First-principles data

At the MACE-MPA-0 (machine-learned potential) level, KAg$_{2}$SbSe$_{4}$ [I$\bar{4}$2m] (biaxially strained by +1% in the (100) plane, cell otherwise fixed) (remark: without LO-TO splitting) shows a maximum zone-center phonon frequency (no LO-TO splitting) of 209 cm⁻¹.

At the PET-OMat-S (machine-learned potential) level, Hg2Zn4S5Se [R3m] shows a c$_{44}$ of 22.88 GPa, a Poisson's ratio from the Hill-averaged bulk and shear moduli of 0.315, a longitudinal sound velocity v$_{l}$ (polycrystalline) of 4.102 km/s, a speed of sound (shear waves, polycrystal) of 2.134 km/s and a θ$_{D}$ from elastic constants of 250.3 K.

At the PET-OMAD-S+D3(BJ) (machine-learned potential) level, BaTiAsPS$_{8}$ [P3] shows a formation enthalpy of -0.89 eV per atom.

At the r²SCAN level, MgY4Se7 [Cm] (remark: doubtful: this method may have relaxed the cell to another structure than the given one; without LO-TO splitting) shows a maximum zone-center phonon frequency (no LO-TO splitting) of 244 cm⁻¹.

According to r²SCAN+rVV10, YPd$_{5}$Ga [P4/mmm] has a DOS within ~0.2 eV of E$_{F}$ of 0.316 states/eV per atom.

At the r²SCAN level, InMoO$_{4}$F [C2/m] ([001] axis strained uniaxially by +1.5%) shows a relative permittivity ε$_{r}$ (electronic contribution, averaged over directions) of 2.900 and an orientationally averaged refractive index in the long-wavelength limit of 1.703.

At the HISS level, ordered Ga$_{0.5}$In$_{0.5}$SbTe$_{3}$ [Imm2] shows a V/N of 30.0 Å³ per atom.

According to BEEF-vdW, Ti$_{4}$PdPt$_{3}$Ge$_{4}$ [P$\bar{4}$3m] has a V/N of 18.0 Å³ per atom.